At the r²SCAN level, solute K atoms in RuTi (Pm-3m) (chemical-potential range limited by precipitation of the pure elements or by vacancies forming spontaneously, without other compounds as competing phases) (remark: this method missed its lab check) shows a Q (V_Ru mechanism, equilibrium, Ru-rich, from the most stable site) of 9.10 eV and an activation energy for Ru-vacancy-mediated diffusion at equilibrium under Ti-rich conditions, referenced to the most stable site of 4.73 eV.